Computed values

Crystal & Symmetry & Case & Method & Remark & Result \\
\hline
VMoSi$_{3}$Ge & #8 & +3% biaxial strain in the (100) plane & r2SCAN meta-GGA & - & density of states within about 0.2 eV of the Fermi level 0.355 states/eV per atom; energy relative to the unstrained cell 29.29 meV/atom; mean in-plane stress, positive in tension 11.01 GPa \\
Fe2Ga2S5 & P-3m1 & -1.2% uniaxial strain along [11-20] & PBEsol+SOC & not the ground state & computed band gap 0.00 eV \\
NbRuZn & #194 & - & DFT (PBEsol) & - & density of states within about 0.2 eV of the Fermi level 1.277 states/eV per atom; Drude plasma energy (mean over directions) 3.823 eV; Drude plasma energy (in the basal plane) 3.367 eV; Drude plasma energy (along c) 4.600 eV; resistivity times mean free path, ρλ (mean over directions) 8.985 10⁻¹⁶ Ω m²; resistivity times mean free path, ρλ (in the basal plane) 12.33 10⁻¹⁶ Ω m² \\
Si$_{2}$GeSn & #42 & at 3 GPa & HSE06 hybrid DFT & - & computed smallest direct gap 0.713 eV \\